compound & symmetry & system & theory & remark & Ga 2p binding energy shift with respect to the pristine bulk [eV] \\
\hline
InGaZnO4 & P2/m & Ti on Ga's site, Ga and Zn ordered in rows, charge +1, atom: Ga with 4 O at 1.87 to 1.88 Å, 3.2 Å from the defect & PBEsol ΔSCF on r2SCAN geometries & such values missed their lab check, which had only other elements & 0.47 \\